{"compound": "amorphous InGaZnO4 (cooled at 3 K/ps)", "system": "H atom (neighbours Zn at 1.52 Å (which has 3 O), Zn at 2.11 Å (4 O); nearest O at 2.14 and 2.54 Å) at an O vacancy with one H 2.8 Å away (charge 0; as H on metal; the missing O was bonded to 1 Ga and 3 Zn; the metals nearest to the vacant site are Zn at 1.9 Å, In at 2.2 Å, Zn at 2.6 Å, Zn at 2.7 Å and Zn at 3.1 Å)", "method": "HSE06 on r2SCAN geometries", "remark": "a learned potential made the glass; it may ionize in a larger cell; this form is never the stable one in HSE06", "Ns↑ − Ns↓ in the atom's PAW sphere [electrons]": 0.008}